Simulation summary

crystal & case & method & mean C–Si distance over 3 neighbors of the defect C atom in a 64-site cell with one k-point [Å] \\
\hline
diamond cubic silicon & complex of Sb on a lattice site and C on a lattice site, q = -1, point group Cs, approximately C_3v & HSE06 at r2SCAN's lattice & 1.884 \\